{"formula": "Sn2SiGeC4", "sg": "P3m1, No. 156", "case": "superlattice, 1/1 stacking", "xc": "PBEsol+D3(BJ)", "CBM effective mass [mₑ]": 0.32}